Simulation summary

r2SCAN-D4//PBE0-D3(BJ) gives the gas-phase reaction Sr(acac)2 + H2O → Sr(OH)(acac) + Hacac (acac: acetylacetonato) (remark: not checked against measurements) an enthalpy of reaction at 298 K of 119.8 kJ mol⁻¹.

ωB97M-V//PBE0-D3(BJ) gives the gas-phase reaction Y(NEtMe)3 + H2O → Y(NEtMe)2(OH) + HNEtMe (remark: not checked against measurements) an enthalpy of reaction at 298 K of -77.1 kJ mol⁻¹, a reaction free energy at 298 K and 1 bar of -93 kJ mol⁻¹, a reaction free energy at 500 K and 1 bar of -105 kJ mol⁻¹ and a reaction free energy at 700 K and 1 bar of -117 kJ mol⁻¹.